Calculated properties

Hf10Si6C in P-31m by PET-MAD-S 1.6 (machine-learned potential) → shear modulus (Hill average) 92.09 GPa, Young's modulus (Hill average) 225.2 GPa, elastic constant C11 286.7 GPa, elastic constant C12 80.93 GPa, elastic constant C13 67.99 GPa, elastic constant C33 223.0 GPa
Fe8Rh3Pd2Ni3 in Amm2 by MACE-MPA-0 (machine-learned potential) → shear modulus (Hill average) 64.67 GPa, Young's modulus (Hill average) 171.8 GPa, Poisson's ratio (Hill average) 0.328, longitudinal speed of sound in a polycrystal 5.254 km/s, transverse speed of sound in a polycrystal 2.657 km/s, elastic Debye temperature 377.5 K
Mg2Si2SbPAs2 in C2 by PET-OMAD-S (machine-learned potential) → shear modulus (Hill average) 25.44 GPa, Young's modulus (Hill average) 66.71 GPa, Poisson's ratio (Hill average) 0.311, longitudinal speed of sound in a polycrystal 5.137 km/s, transverse speed of sound in a polycrystal 2.690 km/s, elastic Debye temperature 310.3 K
LaIrSbO6 in P-31c by MACE-MPA-0 (machine-learned potential) → shear modulus (Hill average) 44.17 GPa, Young's modulus (Hill average) 119.0 GPa, highest zone-centre vibration of the computed cell 625.9 cm⁻¹, energy relative to the P312 order -4.351 meV/atom, Poisson's ratio (Hill average) 0.347, longitudinal speed of sound in a polycrystal 5.143 km/s